Calculated properties

clean (110) facet of W, ZrCl4 adsorbed on a full inhibitor layer of aniline (bound by aniline → C6H6N* + ½ H2; 2.7 per nm²), A = 1.48 nm², P = 10 Pa | transition-state theory on optB88-vdW//r2SCAN+rVV10 (remark: not checked against measurements; with estimated vibrations) | log10 of the equilibrium fractional coverage by the intact molecule at 250 °C, ignoring reactions: -6.8
clean (0001) facet of Ru, tetrakis(dimethylamido)hafnium adsorbed on a full inhibitor layer of butyltrihydroxysilane (bound by Si(nBu)(OH)3 → SiC4H11O3* + ½ H2; 5.1 per nm²), A = 1.57 nm², P = 10 Pa | transition-state theory on rev-vdW-DF2//r2SCAN+rVV10 (remark: not checked against measurements; with estimated vibrations) | log10 of the equilibrium fractional coverage by the intact molecule at 250 °C, ignoring reactions: -10.6
Si0.5Ge0.5(100) with Si–Ge dimers each carrying OH on the Si and H on the Ge, the OH alternating sides along the row, tricarbonyl(trimethylenemethane)ruthenium adsorbed on a full inhibitor layer of (dimethylamino)trimethylsilane (bound by SiMe3(NMe2) + H* → SiC3H9* + C2H7N; 3.3 per nm²), less one molecule per cell,, A = 1.22 nm², P = 10 Pa | transition-state theory on optB88-vdW//r2SCAN+rVV10 (remark: not checked against measurements; one random arrangement of the alloy; with estimated vibrations) | log10 of the equilibrium fractional coverage by the intact molecule at 250 °C, ignoring reactions: -7.3
clean (111) facet of Pt, MoCl5 adsorbed on a full inhibitor layer of butanal (bound by butanal → C4H7O* + ½ H2; 5.4 per nm²), less one molecule per cell,, A = 1.67 nm², P = 10 Pa | transition-state theory on r2SCAN+rVV10 (remark: not checked against measurements; it binds more strongly between the inhibitors; rates may be too high at low temperature; the adsorbed precursor is ionized, so this holds only at about one per cell; the reference layer relaxed to a lower form; with estimated vibrations) | log10 of the equilibrium fractional coverage by the intact molecule at 400 °C, ignoring reactions: -5.0
amorphous SiO2 surface with an OH density of 4.1 nm⁻², (ethylcyclopentadienyl)(pyrrolyl)ruthenium adsorbed on a full inhibitor layer of (dimethylamino)trimethylsilane (bound by SiMe3(NMe2) + H* → SiC3H9* + C2H7N; 2.8 per nm²), A = 1.45 nm², P = 10 Pa | transition-state theory on r2SCAN+rVV10 (remark: not checked against measurements; one patch of a glass that a learned potential made; the slab has a lower form; with estimated vibrations) | log10 of the equilibrium fractional coverage by the intact molecule at 250 °C, ignoring reactions: -8.9
amorphous Al2O3 surface with an OH density of 7.2 nm⁻², H2 adsorbed on a full inhibitor layer of trimethoxy(phenyl)silane (bound by SiPh(OMe)3 + H* → SiC8H11O2* + CH4O; 1.8 per nm²), A = 1.11 nm², P = 10 Pa | transition-state theory on ωB97M-V//r2SCAN+rVV10 (remark: r2SCAN+rVV10 missed its lab check on layers' densities and losses; one patch of a glass that a learned potential made; the slab has a lower form) | log10 of the equilibrium fractional coverage by the intact molecule at 250 °C, ignoring reactions: -8.2
Si(100)-(2×1), with one OH and one H on each dimer, and every OH on the same side of the row, MoCl5 adsorbed, 1.18 nm² cell, gas at 10 Pa | transition-state theory on HSE06-D3(BJ)//r2SCAN+rVV10 (remark: not checked against measurements; a lower, reacted state exists; includes a surface proton's move) | log10 of the equilibrium fractional coverage by the intact molecule at 250 °C, ignoring reactions: 0.0
clean (111) facet of Cu, H2O adsorbed on a full inhibitor layer of octylphosphonic acid (bound by OctPO3H2 → PC8H18O3* + ½ H2; 5.4 per nm²), A = 1.48 nm², P = 10 Pa | transition-state theory on rev-vdW-DF2//r2SCAN+rVV10 (remark: r2SCAN+rVV10 missed its lab check on layers' densities and losses; includes a rearrangement of the surface) | log10 of the equilibrium fractional coverage by the intact molecule at 250 °C, ignoring reactions: -12.8
clean TiN(100), (ethylcyclopentadienyl)(pyrrolyl)ruthenium adsorbed on a full inhibitor layer of acetic acid (bound by AcOH → C2H3O2* + ½ H2; 5.6 per nm²), less one molecule per cell,, A = 1.78 nm², P = 10 Pa | transition-state theory on optB88-vdW//r2SCAN+rVV10 (remark: not checked against measurements; its electronic state is in doubt; with estimated vibrations) | log10 of the equilibrium fractional coverage by the intact molecule at 250 °C, ignoring reactions: -0.1
Mo(110) with a (2×1) overlayer of 0.5 ML O in threefold hollow sites, MoCl5 adsorbed on a full inhibitor layer of butanethiol (bound by BuSH → C4H9S* + ½ H2; 5.0 per nm²), less one molecule per cell,, A = 1.82 nm², P = 10 Pa | transition-state theory on r2SCAN+rVV10 (remark: not checked against measurements; each molecule is taken to wait as the bound ion; the adsorbed precursor is ionized, so this holds only at about one per cell; the reference layer relaxed to a lower form; with estimated vibrations) | log10 of the equilibrium fractional coverage by the intact molecule at 400 °C, ignoring reactions: -1.3
amorphous HfO2 surface with an OH density of 6.7 nm⁻², Si2H6 adsorbed, A = 1.19 nm², P = 10 Pa | transition-state theory on rev-vdW-DF2//r2SCAN+rVV10 (remark: not checked against measurements; one patch of a glass that a learned potential made) | log10 of the equilibrium fractional coverage by the intact molecule at 250 °C, ignoring reactions: -6.9
amorphous WO3 with 4.1 × 10¹⁴ OH/cm² (model of W native oxide), dicarbonyl(methylcyclopentadienyl)(nitrosyl)molybdenum adsorbed, A = 1.46 nm², P = 10 Pa | transition-state theory on r2SCAN+rVV10 (remark: not checked against measurements; one patch of a glass that a learned potential made) | log10 of the equilibrium fractional coverage by the intact molecule at 250 °C, ignoring reactions: -6.5
bare tetragonal W2N(001) (β-Mo2N structure type), bis(ethylcyclopentadienyl)ruthenium adsorbed, A = 1.46 nm², P = 10 Pa | transition-state theory on rev-vdW-DF2//r2SCAN+rVV10 (remark: not checked against measurements; crowded by its periodic images; its electronic state is in doubt; the adsorbed molecule has a nearly broken bond; the slab has a lower form) | log10 of the equilibrium fractional coverage by the intact molecule at 250 °C, ignoring reactions: 0.0
clean c-TaN(100), distorted, dichlorobis(cyclopentadienyl)hafnium adsorbed, A = 1.54 nm², P = 10 Pa | transition-state theory on rev-vdW-DF2//r2SCAN+rVV10 (remark: not checked against measurements; a structure isn't fully relaxed; its electronic state is in doubt; the ideal slab's distortion is peculiar to this cell) | log10 of the equilibrium fractional coverage by the intact molecule at 250 °C, ignoring reactions: 0.0
Mo native oxide, modeled as a-MoO3 with 4.1 OH/nm², MoO2Cl2 adsorbed on a full inhibitor layer of bis(dimethylamino)dimethylsilane (bound by SiMe2(NMe2)2 + H* → SiC4H12N* + C2H7N; 2.0 per nm²), less one molecule per cell,, A = 1.46 nm², P = 10 Pa | transition-state theory on HSE06-D3(BJ)//r2SCAN+rVV10 (remark: not checked against measurements; one patch of a glass that a learned potential made; with estimated vibrations) | log10 of the equilibrium fractional coverage by the intact molecule at 400 °C, ignoring reactions: -7.1
amorphous Si3N4 with 4.3 NH2 and 4.3 NH per nm², carrying the product of N-H* + CoCp2 → N-Co(C5H5)* + CpH, H2 adsorbed, A = 1.16 nm², P = 10 Pa | transition-state theory on optB88-vdW//r2SCAN+rVV10 (remark: not checked against measurements; a bond of the adsorbed molecule is much longer than in the gas; includes a rearrangement of the surface; one patch of a glass that a learned potential made; the precursor's own reaction is doubtful; the reference surface relaxed to a lower form; the slab has a lower form) | log10 of the equilibrium fractional coverage by the intact molecule at 250 °C, ignoring reactions: -8.9
clean (0001) facet of Co, H2O adsorbed on a full inhibitor layer of ethanol (bound by EtOH → C2H5O* + ½ H2; 5.4 per nm²), A = 1.47 nm², P = 10 Pa | transition-state theory on rev-vdW-DF2//r2SCAN+rVV10 (remark: r2SCAN+rVV10 missed its lab check on layers' densities and losses; includes a rearrangement of the surface) | log10 of the equilibrium fractional coverage by the intact molecule at 250 °C, ignoring reactions: -13.5
hydroxylated hexagonal La2O3(0001) (10.0 OH/nm²), bis(ethylcyclopentadienyl)ruthenium adsorbed on a full inhibitor layer of aniline (bound by aniline + OH* → C6H6N* + H2O; 3.3 per nm²), A = 1.20 nm², P = 10 Pa | transition-state theory on optB88-vdW//r2SCAN+rVV10 (remark: not checked against measurements; the slab has a lower form; the surface has many forms, and lower ones may exist; with estimated vibrations) | log10 of the equilibrium fractional coverage by the intact molecule at 250 °C, ignoring reactions: -5.6
wz-CoO(0001) with 5.7 bridging OH nm⁻², as a model of the native oxide on cobalt, tricarbonyl(trimethylenemethane)ruthenium adsorbed on a full inhibitor layer of (dimethylamino)trimethylsilane (bound by SiMe3(NMe2) + H* → SiC3H9* + C2H7N; 2.8 per nm²), less one molecule per cell,, A = 1.40 nm², P = 10 Pa | transition-state theory on HSE06-D3(BJ)//r2SCAN+rVV10 (remark: not checked against measurements; with estimated vibrations) | log10 of the equilibrium fractional coverage by the intact molecule at 250 °C, ignoring reactions: -6.3
Ge(100)-(2×1), with one H on each dimer atom, MoF6 adsorbed, 1.28 nm² cell, gas at 10 Pa | transition-state theory on r2SCAN+rVV10 (remark: not checked against measurements; an electron probably moves on adsorption) | log10 of the equilibrium fractional coverage by the intact molecule at 250 °C, ignoring reactions: -4.9
adsorbate-free (010) face of NiSi (Miller indices referred to the Pnma cell with b shortest), tricarbonyl(trimethylenemethane)ruthenium adsorbed on a full inhibitor layer of butanethiol (bound by BuSH → C4H9S* + H*; 4.4 per nm²), A = 1.13 nm², P = 10 Pa | transition-state theory on optB88-vdW//r2SCAN+rVV10 (remark: not checked against measurements; the slab has a lower form; with estimated vibrations) | log10 of the equilibrium fractional coverage by the intact molecule at 250 °C, ignoring reactions: -7.2